First-principles data

1. gas-phase dissociation AlMe2(Me-amd) → AlMe2 + Me-amd, Me-amd: N,N'-dimethylacetamidinato: CCSD(T)//ωB97X-D3(BJ) (remark: not checked against measurements) bond cleavage energy at 0 K 5.20 eV